low-density a-InGaZnO4 model with ρ = 5.53 g·cm⁻³, O atom (bonded to 1 In and 2 Ga; 3.03 Å from the defect) at an O vacancy (charge 0; the missing O was bonded to 2 In and 2 Zn; nearest metals In at 1.6 Å, In at 1.9 Å, Zn at 2.4 Å, Zn at 3.1 Å and Ga at 3.6 Å)
functional: LAK on r2SCAN geometries
remark: such values missed their lab check; a learned potential made the glass
¹⁷O quadrupolar coupling constant C_Q: 5.52 MHz

Pca2_1 HfO2 (011) slab in vacuum (8 cation layers), polar axis c, positive face has 1 O swapped out for N and negative face gains an equal number of H⁺ per 37 Å² cell
functional: PBEsol on r2SCAN+rVV10 geometries
remark: not checked against measurements; rough, as the bare film leaves this phase
energy change relative to the clean slab per surface charge pair added, with NH3 uptake and H2O release (negative if favourable): 2.038 eV

methylated amorphous SiO2 with 2.8 × 10¹⁴ Si-CH3/cm² and 1.4 × 10¹⁴ OH/cm² (SiOCH model), reaction O-H* + Ru(dmbd)(CO)3 → O-Ru(CO)3(dmbd·H)* (Ru(dmbd)(CO)3 = tricarbonyl(2,3-dimethylbutadiene)ruthenium) at a full inhibitor layer of bis(dimethylamino)dimethylsilane (bound by SiMe2(NMe2)2 + H* → SiC4H12N* + C2H7N; 0.7 per nm²), surface cell area 1.45 nm², p = 10 Pa
functional: transition-state theory on rev-vdW-DF2//r2SCAN+rVV10
remark: not checked against measurements; one patch of a glass that a learned potential made; the slab may have a lower form; with estimated vibrations
common logarithm of the forward reaction rate coefficient (per second, from the adsorbed state) at 250 °C: -18.1

β-Si3N4 [P63/m], C on Si's site, charge -1, spin 1/2, about C1 symmetry, nucleus: C with 3 N at 1.44 to 1.46 Å, part of the defect and with the most spin
functional: r2SCAN on HSE06 geometries
remark: this charge is never the stable one; in a test radical the isotropic part was over 25% off the all-electron value
isotropic ¹³C hyperfine coupling constant: 240 MHz
dipolar ¹³C hyperfine coupling constant T (A∥ = a_iso + 2T): 81.8 MHz